Computed values

molybdenum mononitride (MoN) in P63/mmc, hexagonal, Sr at the Mo position (site 1 of 2), substitution level 1/16
functional: DFT-r2SCAN
lattice parameter a: 2.877 angstrom
c-axis lattice parameter: 11.49 angstrom
avg. dopant–NN distance (6 neighbors): 2.378 angstrom
volumetric strain based on volume per atom: 3.034 %

CrB-type LaGa
functional: MS-PBEl
remark: doubtful: it includes the strain energy of another functional's geometry
ΔEf: -0.63 eV per atom

Cu2 Ir1 Mg4, (0001) surface slab, ca. 14 Å thick, in the ordered crystal's own setting
functional: DFT-PBEsol
electronic density of states near the Fermi level (within about 0.2 eV): 0.560 states/eV per atom

Cu6InSn in P-6m2, (11-20) surface, 10.9 Å film
functional: DFT-HSE06
electronic density of states near the Fermi level (within about 0.2 eV): 0.275 states/eV per atom

Al2Ga2TeSeS2 in Cm
functional: rev-vdW-DF2
hole eff. mass (directional harmonic avg.): 0.422 m_e
median optical transition energy: 4.648 eV
E_mix (ref. Ga4TeSeS2 and Al4TeSeS2, both Cm): -13.15 meV/atom

B1 Mg1 Pd1 Rh2 in P4/mmm, tetragonal, neutral Mg antisite on the Rh site, 30 atoms per supercell
functional: rev-vdW-DF2
electronic density of states near the Fermi level (within about 0.4 eV): 0.601 states/eV per atom

Ca5 P2 Sb1 in Fmmm, orthorhombic, C at the P position, substitution level 1/8
functional: DFT-HSE06
substitutional energy: 4.52 eV

Bi1 Sb2 Te4 in R-3m, rhombohedral, neutral vacancy on the Bi sublattice, 28 atoms per supercell
functional: rVV10
electronic density of states near the Fermi level (within about 0.4 eV): 0.247 states/eV per atom

Mg2Cd2Se3Te in R3m, (11-20) surface, 8.7 Å film
functional: DFT-HSE06
average nearest-neighbor distance: 2.584 angstrom
film thickness measured between the outermost atomic centers: 7.579 angstrom
smallest interatomic separation: 2.515 angstrom

(110) Hf1 Zn3 Zr2 surface in P4/mmm, tetragonal, film 7.0 angstroms in thickness
functional: r²SCAN+SOC
electronic density of states near the Fermi level (within about 0.2 eV): 0.987 states/eV per atom

InGa3Te2S2 in Cm
functional: r²SCAN+D3(BJ)
mean atomic volume: 26.9 Å³/atom

V8 Zn1 in I4/mmm, tetragonal, neutral vacancy on the vanadium sublattice (next to 12 V and 2 Zn), 27 atoms per supercell
functional: DFT-HSE06
electronic density of states near the Fermi level (within about 0.4 eV): 0.900 states/eV per atom

Na2PtS2 in Immm, (010) surface, 13.2 Å film
functional: mTASK
EA: 3.48 eV

Sc5Ge3 in P63/mcm, Ag substituting for Sc (15-fold site), 1 in 20
functional: SCAN+rVV10
electronic density of states near the Fermi level (within about 0.4 eV): 0.598 states/eV per atom

Al1 As3 Ga4 Sb2 in Cm, monoclinic, neutral native Al interstitial, 30-atom supercell, referenced to the pure elements
functional: DFT-HSE06
remark: doubtful: it includes the strain energy of another functional's geometry
ΔEf: 3.02 eV

Hf1 Mo1 S2 Se1 Te1 in Imm2, orthorhombic
functional: PET-MAD-S 1.6 (machine-learned potential)
polycrystalline shear wave velocity: 1.598 km/s
Debye temperature (elastic): 187.2 K